Calculated properties

The (010) surface of HfZrSi2 [Pmc21] (5.2 Å film) was studied in DFT-LDA (remark: doubtful: it includes the strain energy of another functional's geometry), where its surface energy equals 2.61 J/m².